Simulation summary

At the r²SCAN level, the (01$\bar{1}$1) face of Bi$_{2}$Ti$_{2}$O$_{7}$ in P3$_{2}$ shows a surface energy of 0.87 J/m2.
At the r²SCAN+rVV10, from the optical spectrum level, Ba3ScTe5 in P63/mcm shows an intraband plasma energy ħω_p of 2.64 eV.